delafossite ScAgO$_2$, neutral Ag monovacancy (VAg) by DFT-r2SCAN => change of the net moment by a vacancy 0.00 μB
TaLuSr$_2$O$_6$ [C2/m, monoclinic] by r2SCAN, of the electrons alone, at long wavelengths => refractive index 2.029, birefringence 0.015
AuZr$_{3}$N$_{2}$ (gold zirconium nitride) [Cmcm, orthorhombic], (010)-oriented surface by DFT-r2SCAN => work function 4.5 eV
Ge, doped with 10^20.3 cm⁻³ Ga, grown at 700 °C by HSE (25% exact exchange in Si, 33% in Ge) defect energies with mass action (remark: in holes, at the solubility limit) => log10 of the doping limit per cm³ 20.56
Ba$_2$MgO$_6$ [C2/c, monoclinic] by r2SCAN+rVV10 => volume 14 Å³ per atom
thallium(I) tetrafluoroborate [Pnma, orthorhombic] by DFT-r2SCAN => electronic permittivity by r2SCAN 2.36
Bi$_2$YO$_4$I(100) surface [P4/mmm, tetragonal], against: water by r2SCAN+rVV10 => ionisation energy by the slab's functional 5.24 eV, electron affinity by the slab's functional 3.35 eV
ZnCuNb$_2$Ti$_2$(001) surface [Pmma, orthorhombic] by DFT-r2SCAN => surface energy 1.8 J/m²